HfPd2Cu (I4/mmm) by r2SCAN meta-GGA -> density 12.42 g/cm³, energy above competing phases 20 meV/atom, cohesive energy 5.28 eV/atom, states at Fermi level 0.37 per eV per atom
KSb2Se4 (P-1) by r2SCAN meta-GGA -> density 4.58 g/cm³, energy above competing phases 1 meV/atom, cohesive energy 2.87 eV/atom
BiSb2Te4 (R-3m) by r2SCAN+rVV10 -> density 6.96 g/cm³, energy above competing phases 78 meV/atom, cohesive energy 2.69 eV/atom, states at Fermi level 0.49 per eV per atom
Ca3Al3SbSi2O14 (P321) by r2SCAN meta-GGA -> density 3.66 g/cm³, energy above competing phases 3 meV/atom, cohesive energy 6.07 eV/atom
Co2GaAl (Fm-3m) by r2SCAN meta-GGA -> density 7.75 g/cm³, energy above competing phases 2 meV/atom, cohesive energy 4.32 eV/atom, states at Fermi level 0.21 per eV per atom
MgO (magnesium oxide) by r2SCAN meta-GGA -> density 3.60 g/cm³, cohesive energy 5.25 eV/atom [experiment: density = 3.5 g/cm³ (periclase), cohesive energy = 242 kcal/mol (heat of vaporization)]
LaRhPdGe2 (P4/nmm) by r2SCAN meta-GGA -> density 8.63 g/cm³, energy above competing phases 2 meV/atom, cohesive energy 5.17 eV/atom, states at Fermi level 0.40 per eV per atom
CaAuTl (Cmcm) by r2SCAN meta-GGA -> density 9.58 g/cm³, energy above competing phases -17 meV/atom, cohesive energy 3.14 eV/atom, states at Fermi level 0.40 per eV per atom
Ti3GaC2 MAX phase by r2SCAN meta-GGA -> density 5.26 g/cm³, energy above competing phases -9 meV/atom, cohesive energy 6.28 eV/atom, states at Fermi level 0.28 per eV per atom
NaAgCdS2 (P3m1) by r2SCAN+rVV10 -> density 4.81 g/cm³, energy above competing phases 26 meV/atom, cohesive energy 3.09 eV/atom
Hf2Ta2C3 (C2/m) by r2SCAN meta-GGA -> density 13.48 g/cm³, energy above competing phases 39 meV/atom, cohesive energy 8.24 eV/atom, states at Fermi level 0.28 per eV per atom
CuGeAsSe (R3m) by r2SCAN meta-GGA -> density 5.54 g/cm³, energy above competing phases -4 meV/atom, cohesive energy 3.48 eV/atom, states at Fermi level 0.12 per eV per atom